Simulation summary

formula, case, theory, result
GaAs(110)-supported Mn_6 cluster (bare support), lowest heaped or upright form, r²SCAN+rVV10, shortest Mn-Mn distance within the cluster 2.61 Å; shortest distance to a surface As atom 2.44 Å; net Bader charge on the cluster 2.79 e; net Hirshfeld spin moment on the cluster 9.7 μB; adhesion energy against the free cluster frozen in this shape (positive if bound) 9.74 eV
cluster of 4 Mn atoms on Ir(111), lowest flat-lying form, r²SCAN+rVV10, shortest Mn-Mn distance within the cluster 2.83 Å; shortest distance to a surface Ir atom 2.53 Å; net Bader charge on the cluster 2.42 e; net Hirshfeld spin moment on the cluster 0.0 μB; adhesion energy against the free cluster frozen in this shape (positive if bound) 12.57 eV